At the r2SCAN with a full core hole level, an O atom (neighbours Zn at 1.93 Å (which has 4 O), Ga at 2.00 Å (5 O), Zn at 2.01 Å (4 O), Zn at 2.04 Å (5 O)) in amorphous Ga-Zn oxide (Ga:Zn = 1:2) (defect-free, quenched sample 5, 1 eV broadening, energy scale calibrated to ZnO's measured peak) (remark: not checked against measurements; a learned potential made the glass) shows an O K-edge absorption intensity at the top of peak 1 of 3 (as a cross section) of 0.85 Mb, an oxygen K-edge photoabsorption cross section at peak 2 of 3 of 0.78 Mb and an absolute height of the 3rd of 3 oxygen K-edge absorption peaks of 0.73 Mb.

At the r2SCAN meta-GGA level, a Ga atom (bonded to 5 O; to 4 O without the defect; 2.90 Å from the defect) at interstitial H (charge -1; as a hydroxyl; nearest metals Ga at 2.6 Å, In at 2.7 Å, Ga at 2.8 Å, Ga at 2.9 Å and Ga at 3.2 Å) in amorphous indium gallium oxide with an atomic In:Ga ratio of 1:5 (remark: such values missed their lab check; a learned potential made the glass; metals trap two of the electrons, and in HSE06 such forms are almost never as stable as charge +1; includes a lasting rearrangement of the glass) shows a gallium-71 quadrupolar coupling C_Q of 18.3 MHz and an asymmetry ηQ of the quadrupole coupling tensor of 0.48.

According to ωB97M-V//ωB97X-D3(BJ), the post-reactive complex for TaF₅ + In(CH₃)₃ → Ta(CH₃)F₄ + In(CH₃)₂F (ligand exchange, gas phase) (singlet state) (remark: not checked against measurements) has a H(298 K) − ΣH(free reactants, 298 K) of -113.0 kJ/mol.

At the r2SCAN meta-GGA level, heavily nitrogen-doped 4H-SiC (P6_3mc) with 0.781% silicon-site substitution (3.8×10²⁰ cm⁻³) (periodic array of neutral dopants, site beside 4 C (quasi-cubic), at the undoped r2SCAN lattice, site symmetry m) (remark: not checked against measurements; another form is close in energy, and other methods may prefer it) shows a mean nearest-neighbour distance of nitrogen of 1.800 Å, a smallest first-neighbour distance around nitrogen of 1.593 Å, a longest bond length around N of 2.413 Å, a displacement of the N atom from its ideal lattice site of 0.31 Å, a net magnetic moment per dopant of 1 μ_B and an average bond length of the replaced host atom before doping of 1.885 Å.

At the PBE0-D3(BJ)//ωB97X-D3(BJ) level, the formation of Si(CH₂)(CH₃)₃ and CHF₃ from Si(CH₃)₄ and CF₃ via gas-phase abstraction shows a H(products) − H(reactants) at 298 K of -13.5 kJ/mol.

According to HSE06 on r2SCAN geometries, an extra Sn atom in amorphous HfO2 (charge +4, Fermi level at mid-gap, mean over cells' lowest sites) (remark: not checked against measurements; a learned potential made the glass) has a solution energy with a gas-phase Sn atom as reference of -1.56 eV.

According to ωB97M-V/SMD//B3LYP-D4, the edge-site SiH(OH)-Si bond of a Si10 cluster model of H-terminated Si(100), oxidized in water by a H₂O₂ + HF mixture (1 mol dm⁻³ preassociated etchant, 3 further water molecules treated explicitly, oxidation in more than one elementary step) (remark: this method missed its lab check) has an in vacuo electronic energy contribution to the free energy of activation at 25 °C of 13.7 kJ/mol, a contribution of implicit solvation to the free energy of activation at 25 °C of 13.2 kJ/mol, a ZPE part of the Gibbs barrier (25 °C) of -4.2 kJ/mol, a thermal contribution to the activation enthalpy (excluding zero-point energy) at 25 °C of 4.4 kJ/mol and an entropy correction (-TΔS) to the Gibbs activation energy at 25 °C of 46.6 kJ/mol.

At the rev-vdW-DF2 level, the band of the C-C stretch of CH2 bonded to C and Si (mixed with the C-C stretch of CH3 bonded to C; rock of CH3 bonded to C; one mode per cell) at the reacting site before the step O-H* + O-Si(nPr)Cl2* → (O)2Si(nPr)Cl* + HCl (earlier: Si(nPr)Cl3 binds at O-H and loses Cl as HCl) on amorphous SiO₂ with 4.1 OH/nm² (lateral cell size 1.5 nm²) (remark: one small patch, and a learned potential made the glass) shows a d_avg of the bonds involved in the stretching mode of 1.540 Å.

At the r2SCAN meta-GGA level, an In atom (bonded to 5 O; 3.84 Å from the defect) at interstitial H (charge -1; as H on metal; nearest metals In at 1.7 Å, In at 2.2 Å, In at 2.6 Å, In at 2.8 Å and In at 2.9 Å) in a-In₂O₃ (remark: such values missed their lab check, which had only other elements; a learned potential made the glass; usually not the lowest form at this charge) shows a C_Q(¹¹⁵In) of 260 MHz and an asymmetry ηQ of the quadrupole coupling tensor of 0.82.

According to HSE06 hybrid DFT, a vacancy of O next to a vacancy of O in monoclinic HfO2 (P21/c) (on the O site with 4 Hf neighbours at a mean 2.20 Å and the O site with 4 Hf neighbours at a mean 2.20 Å, net spin 0 μB at charge 0 and 1 μB at charge -1, in a metastable form at charge 0) has a mass-weighted lattice relaxation ΔQ between the 0 and -1 charge states of 2.39 amu^½ Å and a max. atomic displacement, 0/-1 of 0.10 Å.

According to HSE06 hybrid DFT, Se_Si-Clᵢ in diamond cubic silicon (lowest-energy structure taken separately for each charge) has a V_rel (q = 0) of 21.0 Å³, a minimum dE_f/dε over defect orientations for biaxial tensile strain in the (001) plane, charge state 0 of -188 meV/%, a maximum dE_f/dε over defect orientations for biaxial tensile strain in the (001) plane, charge state 0 of -149 meV/%, a strain derivative of the defect formation energy for uniaxial stress along [110] (tensile strain positive), charge state 0, minimum over defect orientations of -191 meV/% and a strain sensitivity of the defect formation energy under [110] uniaxial tensile stress, signed maximum over orientations (q = 0) of 15 meV/%.

According to HSE06 ΔSCF on r2SCAN+rVV10 geometries, a surface Si atom (bonded to Si and 2 Ge, and to N of the adsorbate; 0.5 Å below the adsorbate-free surface's top heavy atom) beside reacted Sn(NMe2)4 (split into C6H18N3Sn (on Ge and Si) and C2H6N (on Si)) on pristine Si₀.₅Ge₀.₅(100) with buckled dimers in a p(2×2) arrangement (coverage = 0.82/nm2) (remark: its lab check passed, but had no case like this; one random arrangement of the alloy; other products may be lower) has an EB(Si 2p3/2) (adsorbate-free surface E_vac = 0, calibrated to one experimental line) of 104.72 eV and a Si 2p3/2 CLS relative to the substrate component of 0.50 eV.

At the r2SCAN meta-GGA level, a Zn atom (bonded to 4 O; 3.49 Å from the defect) at an O vacancy holding two H (charge +2; as one H on metal and a hydroxyl; the missing O was bonded to 2 In and 2 Zn; nearest metals Zn at 1.9 Å, In at 2.2 Å, In at 2.5 Å, Zn at 2.6 Å and Ga at 3.3 Å) in a-In–Ga–Zn–O with cation ratio In:Ga:Zn = 1:1:2 (remark: such values missed their lab check; a learned potential made the glass) shows a ⁶⁷Zn quadrupolar coupling constant C_Q of -19.6 MHz and an asymmetry ηQ of the quadrupole coupling tensor of 0.45.

According to r2SCAN meta-GGA, a Ga atom (bonded to 5 O; to 4 O without the defect; 3.77 Å from the defect) at an O vacancy (charge 0; the missing O was bonded to 2 Ga and 1 Zn; nearest metals Ga at 1.5 Å, Ga at 1.6 Å, Zn at 2.4 Å, Zn at 3.1 Å and Ga at 3.2 Å) in amorphous Ga-Zn oxide (Ga:Zn = 2:1) (remark: not checked against measurements; a learned potential made the glass; with the core hole its sign may differ) has an initial-state Ga 1s binding energy relative to the average for gallium in the defect-free film of -0.35 eV and an initial-state gallium 1s core-electron binding energy minus that of the same atom without the defect of 0.10 eV.

At the RPBE + transition-state theory with a kT/h prefactor level, an O vacancy near the SiO₂/4H-SiC(112̄0) interface (3.2 Å into the amorphous SiO2 from interface 1, total charge 0, reaction: Si-Si + H2 → Si-H + H-Si) (remark: one path at one site in one model; may include a change elsewhere in the stack; not checked against measurements) shows a base-10 logarithm of the zero-point-corrected forward rate in s⁻¹ at 125 °C of -20.6, a base-10 logarithm of the zero-point-corrected forward rate in s⁻¹ at 400 °C of -6.7, a base-10 logarithm of the reverse rate constant (s⁻¹) including zero-point energy at 125 °C of -15.6 and a base-10 logarithm of the reverse rate constant (s⁻¹) including zero-point energy at 400 °C of -3.7.

At the r2SCAN+rVV10 level, a surface O atom (bonded to H and Si, and to Zr of the adsorbate; donating an H bond to O; 0.1 Å above the adsorbate-free surface's top heavy atom) beside intact adsorbed Zr(NMe2)4 on 4H-SiC(0001) with a monolayer of OH (one on each top Si site) (coverage = 1.02/nm2) (remark: an idealized termination; at best metastable, as a reacted form is lower) shows a d(O–H) of 0.99 Å, a d(O–Si) of 1.69 Å, an interatomic distance of the O-Zr bond (substrate to adsorbate) of 2.57 Å and a donated H-bond length (H···O) of 1.84 Å.

At the r2SCAN meta-GGA level, a Ga atom (bonded to 4 O; 3.17 Å from the defect) at an O vacancy holding one H (charge -1; as H on metal; the missing O was bonded to 1 In, 1 Ga and 1 Zn; nearest metals Ga at 1.8 Å, Zn at 2.1 Å, In at 2.6 Å, Zn at 3.0 Å and Ga at 3.2 Å) in amorphous In-Ga-Zn oxide (In:Ga:Zn = 1:2:1) (remark: not checked against measurements; a learned potential made the glass; it may ionize in a larger cell; metals trap two of the electrons, and in HSE06 such forms are almost never as stable as charge +1; without the cell's charged background, about 0.2 eV higher per unit of positive charge; with the core hole its sign may differ) shows an initial-state Ga 1s binding energy relative to the average for gallium in the defect-free film of 0.39 eV and an initial-state gallium 1s core-electron binding energy minus that of the same atom without the defect of -0.03 eV.

At the r2SCAN meta-GGA level, an O atom (bonded to 1 In, 1 Ga and 1 Zn; 3.40 Å from the defect) at an O vacancy holding one H (charge +1; as H on metal; the missing O was bonded to 2 In and 2 Ga; nearest metals Ga at 1.9 Å, In at 2.3 Å, Ga at 2.5 Å, In at 2.8 Å and Ga at 3.6 Å) in a-In–Ga–Zn–O with cation ratio In:Ga:Zn = 2:3:1 (remark: not checked against measurements; a learned potential made the glass; without the cell's charged background, about 0.2 eV higher per unit of positive charge; with the core hole its sign may differ) shows an initial-state O 1s binding energy relative to the average for oxygen in the defect-free film of -0.27 eV and an initial-state oxygen 1s core-electron binding energy minus that of the same atom without the defect of 0.15 eV.

At the HSE06 hybrid DFT level, an O vacancy near the interface of amorphous Al2O3 on bixbyite In2O3(001) (4.1 Å into the amorphous Al2O3 from interface 2, at a site bonded to 3 Al) (remark: one site in one model; one charge is only metastable; this method missed its lab check; includes rebonding) shows a vertical level above valence band of bixbyite In2O3 (charge 0 to +1) of 1.72 eV, a structural relaxation energy after vertical charging, q = 0 to q = +1 of 2.12 eV and a 1D configuration coordinate offset ΔQ, charge states +1/0 of 4.8 amu^½ Å.

According to HISS, Ca_Ga-V_Ga in beta-gallium(III) oxide (Ga sites with 4 O ligands, mean bond length 1.84 Å, and 6 O ligands, mean bond length 2.00 Å, net spin moment 1 μB when the charge is +1 and 2 μB when it is 0) (remark: the same atoms are lower as another defect; the spin is unsure; may be a broken-symmetry spin state; such values missed their lab check) has a full width at half maximum of the emission band at 0 K for electron capture at charge +1 of 0.60 eV.

At the r2SCAN meta-GGA level, Ba-Ta co-doped m-HfO₂ (P21/c), 6.25 cat% Ba and 12.5 cat% Ta (cell and ions relaxed to zero stress, single Hf₂₆Ta₄Ba₂O₆₄ SQS cell) (remark: not checked against measurements) shows a calculated energy band gap (counting any defect levels) of 3.83 eV.

According to RPBE//rev-vdW-DF2, splitting of chemisorbed CHCHNH into adsorbed CHCHN and a hydrogen adatom on Al-terminated NiAl(100) (remark: not checked against measurements) has a surface reaction energy ΔE, each adsorbate in its own cell of -0.14 eV.

At the rev-vdW-DF2 level, the elementary step MoO₂Br₂* → MoOBr₂* + O* on H-covered Mo(321) with 10.8 preadsorbed H atoms per nm² (simulation cell of 1.11 nm² in the surface plane) (remark: this method missed its lab check on clean surfaces' barriers; further bonds break past the saddle) shows an ETS relative to the gas-phase reactant of -4.52 eV and a change in transition-state energy from the clean surface, with both energies relative to the gas of 1.73 eV.

At the rev-vdW-DF2 level, an ordered monolayer of the phosphonic acid C11H23O3P (R-PO(OH)2 → RPO3H* + ½ H2, R = undec-10-enyl) on clean tantalum (110) surface (coverage 3.72 molecules nm⁻², 2 per surface cell) (remark: this kind of calculation missed its lab check; such tilts were far too large) shows a mean chain tilt from the substrate normal of 48.5 degrees.

At the PBE0-D4//rev-vdW-DF2 level, solid Mn(C7H11)(PMe3)(CO)2 (C7H11 has SMILES C=C(C)[CH-]C(=C)C) (molecular crystal, space group Pnma, 4 formula units per primitive cell) (remark: the same calculation in rev-vdW-DF2 missed its lab check on differences between like compounds) shows a static sublimation energy without vibrational contributions of 95.3 kJ/mol, a latent heat of sublimation at 298 K of 89.1 kJ/mol and a D4 dispersion correction to the static sublimation energy of 105.9 kJ/mol.

According to DD-RSH-CAM, As_La in cubic lanthana (at the 8a Wyckoff position with 6 O nearest neighbours, average distance 2.45 Å) (remark: r2SCAN misplaces the host's 4f levels; the host's gap may be too wide) has an ε(2+/0) − Ev of 3.14 eV and an Ec − ε(2+/0) of 3.08 eV.

According to RPBE + defect scattering theory, the rearranged defect that began as C on Ca's site in Al2Ca (Fd-3m) (remark: not checked against measurements; a host atom left its site as it relaxed) has a dρ_0/dc (c → 0) of 29.8 μΩ cm per at.%.

At the HSE06 hybrid DFT level, a missing oxygen atom near the interface of o-HfO₂(100) on a-SiO₂ (3.0 Å inside o-HfO₂ from interface #2, site with 4 Hf neighbours) (remark: one site in one model; the defect moves or rebonds away from this site; a nearby site is lower; a lower state of another sort isn't counted; this method missed its lab check; includes rebonding) shows a 1D configuration coordinate offset ΔQ, charge states +2/0 of 12.1 amu^½ Å.

At the r2SCAN ΔSCF on HSE06 geometries level, an O atom (bonded to 1 Al at 1.76 Å and 2 In at 2.06 to 2.09 Å; 2.9 Å from the defect's centre; 2.2 Å into the amorphous In3GaZn2O8 from the interface) at an O vacancy with added S (charge 0; 0.4 Å into the amorphous Al2O3 from the interface) in a stack of a-Al₂O₃ on a-In₃GaZn₂O₈ (remark: atoms' shifts narrowly missed their lab check; one small model of the interface; includes a wider rearrangement of the stack) shows an O 1s BE shift (reference: mean peak position inside the amorphous In₃GaZn₂O₈, defect absent) of 0.21 eV.

At the PBEsol on HSE06 geometries level, Mo_Ti in tetragonal STO (I4/mcm, No. 140) (charge -1, spin 3/2, about C4h symmetry, nucleus: Mo with 6 O at 2.02 Å, part of the defect and with the most spin) (remark: transition-metal guests' couplings missed their lab check; some of the distortion may be the host's own; the orbital term is left out, and may be large) shows an isotropic hyperfine coupling constant a_iso of ⁹⁵Mo of 40.6 MHz and a molybdenum-95 axial hyperfine coupling b (A∥ = a + 2b) of 0.05 MHz.

At the PBEsol on HSE06 geometries level, C_B-C_N in boron nitride (BN) (F4̄3m, No. 216) (charge +1, spin 1/2, about Cs symmetry, nucleus: N with 4 B at 1.53 to 1.58 Å, 2.65 Å from the atom with the most spin) shows an a_iso(¹⁴N) of 0.64 MHz, a ¹⁴N anisotropic hyperfine constant b (A∥ = a + 2b) of 1.79 MHz, a ¹⁴N quadrupole coupling constant e²qQ/h of 0.39 MHz and an integrated spin magnetization in the atom's Voronoi volume of 0.027 electrons.

According to PBEsol ΔSCF on r2SCAN+rVV10 geometries, a surface Ru atom (bonded to 9 Ru, and to Cl of the adsorbate; 1.2 Å below the adsorbate-free surface's top heavy atom) beside intact adsorbed GaCl3 on Ru(0001)-(2×2) with 0.25 ML of O in hcp sites (coverage = 0.99/nm2) (remark: its lab check passed, but had no case like this; at best metastable, as a reacted form is lower) has a Ru 3d5/2 core-level binding energy relative to EF (calibrated against one experimental peak) of 279.71 eV and a Ru 3d5/2 CLS relative to the substrate component of -0.28 eV.